First-principles data

| formula | symmetry | theory | result |
|---|---|---|---|
| Pt₂Zn₃Al | Fd3̄m | r²SCAN | ΔH_f -0.61 eV per atom |
| Re₃As₇ | Im3̄m | r²SCAN | unscreened Drude plasma frequency ħω_p 1.75 eV; lowest plasmon frequency 22.03 eV; total solar absorptance of an opaque surface 53 %; visible light transmittance of a 10 nm film 17 %; average interband dielectric loss factor ε″ over the 800–2500 nm band 7.9 |
| Nd₂NiMnO₆ | P2₁/c | r2SCAN+U | minimum manganese–oxygen bond distance d_min 1.91 Å; minimum nickel–oxygen bond distance d_min 2.03 Å; minimum neodymium–oxygen bond distance d_min 2.36 Å |
| MgZnSi₂As₄ | I4̄ | HSE06 | calculated energy band gap 1.81 eV |
| Zr6RuIn | R-3 | r²SCAN | volume per atom 21.6 Å^3/atom |
| Hf3Zr4Ti | Pmm2 | r²SCAN | mean Bader atomic volume of hafnium 26.5 Å³; mean Bader atomic volume of zirconium 19.8 Å³; mean Bader atomic volume of titanium 19.6 Å³ |
| Zr3Pt | Cmcm | r²SCAN | ε″ (interband, 0.5 eV) 71; ε″ (interband, 0.75 eV) 66; ε″ (interband, 1 eV) 47; ε″ (interband, 1.25 eV) 40; ε″ (interband, 1.5 eV) 35; ε″ (interband, 2 eV) 26 |
| Na₂ErYTe₄ | P2/m | r2SCAN+rVV10 | m*_h,a 0.38 m0; hole effective mass along b 0.38 m0; hole effective mass perpendicular to the ab plane 2.4 m0 |
| Ca₃YIn₄ | P4/mmm | r²SCAN | absorption cross section per unit volume of a small sphere in water from 400 to 700 nm 19 μm²/μm³; absorption cross section per unit volume of a small sphere in water from 700 to 1350 nm 6.6 μm²/μm³ |
| vanadium diselenide | C2/m | r2SCAN+rVV10 | mean Bader atomic volume of vanadium 9.7 Å³; mean Bader atomic volume of selenium 26.7 Å³ |
| SrPtGa₂ | Cmcm | r²SCAN | orbital-resolved DOS at E_F for Sr 4d (eV⁻¹ per Sr atom) 0.44; orbital-resolved DOS at E_F for Pt 5d (eV⁻¹ per Pt atom) 0.24; orbital-resolved DOS at E_F for Ga 4s (eV⁻¹ per Ga atom) 0.050; orbital-resolved DOS at E_F for Ga 4p (eV⁻¹ per Ga atom) 0.49 |
| CrW₂Se₂S₄ | R3m | HSE06 | calculated energy band gap 0.07 eV |
| MgAgSb | Pnma | r²SCAN | L* 78; color coordinate a* -1; b* -2; chroma (C*_ab) 2 |
| 2,4,6-trichloro-1,3,5-triazine | C2/c | r2SCAN + spin-orbit coupling | VB spin splitting 0.00 meV; spin-splitting parameter α of the valence band 0.00 eV Å; conduction band spin-splitting energy 0.00 meV; k-linear conduction-band spin-splitting coefficient 0.00 eV Å |
| CuCdSnO4 | Imma | r2SCAN+U | volume per atom 12.8 Å^3/atom |
| Y₂Cu₂Ga | C2/c | r²SCAN | main component V_zz of the EFG tensor at Ga -0.59 ×10²¹ V/m²; η_Q(Ga) 0.38; size of the Ga NMR quadrupolar coupling C_Q 2.45 MHz; highest Ga NQR frequency 1.26 MHz |